First-principles data

Formula	Symmetry	Theory	Result
GaCuZr	Imm2, orthorhombic	DFT-r2SCAN	real part of the dielectric constant at a wavelength of 633 nm 1.6; optical dielectric constant (imaginary part, 633 nm) 16
RhV2Ti	F-43m, cubic	DFT-r2SCAN	real part of the dielectric constant at a wavelength of 633 nm 8.3; optical dielectric constant (imaginary part, 633 nm) 30
La2NiTiO6	P21/c	r²SCAN+U	C46 0.6 GPa
FeYSr2O5	Cmc2_1, orthorhombic	r²SCAN+U	energy above hull (E_hull) 47 meV atom⁻¹; ρ 5.13 g cm⁻³